Computed values

When a neutral magnesium interstitial (Mg_i) in MgNa2Se4Zr [P2/m, monoclinic] (cell size N_atoms = 32) is calculated with r2SCAN, the maximum host-atom displacement is 0.493 angstrom.

We ran r²SCAN+D3(BJ)+SOC on the (010) face of In6La5Y [Immm, orthorhombic] (film thickness 7.7 Å) (remark: doubtful: it includes the strain energy of another functional's geometry) and found that its surface energy σ is 1.2 J/m².

When a neutral niobium-on-platinum antisite (Nb_Pt) (site 4 of 4) in NbPt9Zr2 [P4/mmm, tetragonal] (cell size N_atoms = 24) is calculated with HSE03 (remark: doubtful: the average over energy may be far from the value at the Fermi level itself, and can even change the other way), the density of electronic states g(E) within roughly 0.4 eV on either side of the Fermi level is 0.319 states/eV per atom.

We ran r2SCAN on the (11-20) surface of CoAg [P3m1] (6.7 Å film) and found that its net magnetic moment μ is 1.0 Bohr magnetons per atom.

When the (100) surface of Y2RhAl4Ge2 [I4/mmm] (8.3 Å film) is calculated with HISS, the density of electronic states g(E) within roughly 0.2 eV on either side of the Fermi level is 0.368 states/eV per atom.

When Al5InP2As3Sb [Pmm2] is calculated with GFN1-xTB (tight binding), the atomic volume is 23 Å^3/atom.

When the (100) face of Co2Ga2Sr [I4/mmm, tetragonal] (film thickness 6.2 Å) is calculated with LDA (remark: doubtful: it includes the strain energy of another functional's geometry), the surface energy σ is 1.6 J/m².

When the neutral argon interstitial (Ar_i) in AlSiY [I4_1md, tetragonal] (30-site supercell, all Δμ = 0 relative to the elemental phases) is calculated with PBEsol, the E_form is 5.8 eV.

When Mo6NbTa5 [Immm, orthorhombic] is calculated with PBEsol (remark: without LO-TO splitting), the highest-frequency Γ mode without LO–TO splitting is 245 cm-1.

We ran r²SCAN+D3(BJ)-ATM on the (010) face of GePdZr [Pnma, orthorhombic] (film thickness 7.9 Å) (remark: doubtful: it includes the strain energy of another functional's geometry) and found that its surface energy σ is 2.4 J/m².

When substitutional beryllium (Be_Te) in Te [P3_121, trigonal] (Be doping level: 5.56%) is calculated with r2SCAN, the lattice parameter a is 4.519 angstrom, the length of lattice vector c is 5.731 angstrom, the average distance from the dopant site to its 2 nearest neighbors is 2.448 angstrom and the change in average atomic volume is -7.612 %.

We ran optPBE-vdW on the (100) surface of LaIrSn3 [I4mm] (4.8 Å film) and found that its density of electronic states g(E) within roughly 0.2 eV on either side of the Fermi level is 0.885 states/eV per atom.